{"formula": "Y3LuS4Te2", "sg": "C2", "xc": "HSE06", "remark": "doubtful: it includes the strain energy of another functional's geometry", "ΔH_mix relative to Lu2S2Te (Immm) and Y2S2Te (Immm) [meV atom⁻¹]": 0.680}